Calculated properties

Compound	Space group	Case	Method	Remark	Bulk resistivity at room temperature [uOhm cm]
CaLaSe2	R-3m	-	r2SCAN	-	41.2
TaRhNi2	P4/mmm	-	PBEsol	-	10.1
NbNiAs	P-62m	-	r2SCAN	-	66.1
TiIrCu2	P4/mmm	-	r2SCAN	-	32.2
beta-Ti3Au	Pm-3n	-	PBEsol	-	34.7
Ti2TaGe	Fm-3m	on the lattice of Ti2TaSn	r2SCAN	-	49.0
Hf2V3Ag	R-3m	-	r2SCAN	doubtful	89.0
Pt2NiSi6	P-3m1	-	r2SCAN	-	22.3